Calculated properties

compound & symmetry & system & functional & remark & result \\
\hline
Al1 As4 In5 P2 & No. 6 & -2.4% biaxial strain in the (001) plane & PBE0 & - & computed Eg^dir 1.561 eV \\
ordered Ge₀.₅Si₀.₅O₂ & No. 65 & +1.5% uniaxial strain along [100] & MACE-MPA-0 (machine-learned potential) & - & mean atomic volume 9.0 Å³/atom \\
Mg3Sb2 & P-3m1 & -0.5% biaxial strain in the (11-20) plane & MS2 & - & E(ε) − E(0) 0.322 meV/atom; average of the two in-plane principal stresses (tension taken as positive) -0.390 GPa \\
iron(II) selenide (FeSe) & - & atomically thin sheet & WC & doubtful & DOS near EF (about ±0.2 eV) 0.697 states/eV per atom \\
KLiMn3O6 & C2 & at 12 GPa & HSEsol & - & computed energy gap 2.41 eV \\
Hf3 N8 Si3 & No. 174 & - & GGA-PBEsol & - & electron effective mass 0.44 m_e \\
Cd1 Mg2 O4 Zn1 & No. 6 & -0.8% biaxial strain in the (001) plane & AM05 & - & mean atomic volume 12.9 Å³/atom \\
KVS2 & R3m & on the lattice of KVSe2 & GGA-PBE & - & computed energy gap 0.00 eV \\
ordered GaTe₀.₅Se₀.₅ & No. 160 & -1.5% biaxial strain in the (0001) plane & PBE+D3(BJ) & - & lattice constant a 3.879 Å; lattice parameter c 24.53 Å; ρ 5.393 g/cm^3; mean nearest-neighbour (NN) spacing 2.503 Å; shortest Se–neighbor distance in the first coordination shell 2.512 Å; longest Se bond length in the first coordination shell 2.512 Å \\
ordered Ta₀.₂Nb₀.₈C & No. 12 & +1.5% uniaxial strain along [010] & GGA-PBEsol & - & computed energy gap 0.00 eV \\
Ga3 In3 O12 W1 & No. 146 & - & PET-OMAD-S (machine-learned potential) & - & mean atomic volume 11.3 Å³/atom \\
beryllium phosphide (Be₃P₂) & No. 206 & - & GGA-PBEsol & - & electron effective mass 0.29 m_e \\